Computed values

Within r2SCAN+rVV10, the IrPr3Te4 (010) surface (space group Cc) is found to have a surface energy of 0.87 J/m2.